DFT results

compound, case, method, remark, "transition-state energy relative to that on the clean surface, both referenced to the gas phase [eV]"
reaction Ir(acac)(CO)2* + O* → Ir(CH3C(O)CC(CH3)O)(CO)2* + OH* on Ir(211) precovered with 7.7 O per nm², "1.82 nm² cell, acac: acetylacetonate", rev-vdW-DF2, this method missed its lab check on clean surfaces' barriers, 1.68